[HSE06] a-Si42.86N57.14, C_Si center (remark: this method failed its lab check in oxides; a learned potential made the glass; the carrier often lies away from the defect): standard deviation over sites of the transition level above valence band (+1/0) = 0.24 eV